Computed values

compound; symmetry; case; theory; remark; result
polar orthorhombic hafnium dioxide; Pca21, #29; Y_Hf-Vac_O pair, charge 0, spin 1/2, on the O site with 3 Hf at a mean 2.10 Å, about C1 symmetry, nucleus: Hf with 6 O at 2.02 to 2.22 Å, 3.57 Å from the atom with the most spin; DFT-HSE06; the electron may be partly the host's own; "Voronoi spin population of the atom 0.165 electrons; PAW-sphere s spin population of the atom 0.002 electrons; integrated p spin density inside the atomic PAW sphere 0.005 electrons; atomic d spin population ρd (PAW sphere) 0.058 electrons"
4H-carborundum; -; Ti_Si-N_i pair, 4H polytype, charge 0, spin 1/2, on the quasi-cubic site of Si, about Cs symmetry, nucleus: Si with 4 C at 1.85 to 1.90 Å, 4.14 Å from the atom with the most spin, mean of 2 alike; r2SCAN on HSE06 geometries; -; Voronoi spin population of the atom 0.008 electrons
HfZrO4; Pc; La on Hf's site next to Y on Hf's site, polar orthorhombic phase, Hf and Zr in alternate (001) planes, charge -1, spin 1/2, about C1 symmetry, nucleus: La with 8 O at 2.29 to 2.98 Å, part of the defect, 2.29 Å from the atom with the most spin; PBEsol on HSE06 geometries; this charge is never the stable one; Voronoi spin population of the atom 0.038 electrons
diamond cubic elemental silicon; Fd-3m, #227; Au on a lattice site neighboring the vanadium interstitial, charge +2, spin 1, about C2v symmetry, nucleus: Si with 4 Si at 2.35 to 2.36 Å, 4.8 Å from the atom with the most spin, mean of 2 alike; DFT-HSE06; -; "Voronoi spin population of the atom -0.012 electrons; PAW-sphere s spin population of the atom 0.002 electrons; integrated p spin density inside the atomic PAW sphere -0.004 electrons; atomic d spin population ρd (PAW sphere) -0.002 electrons"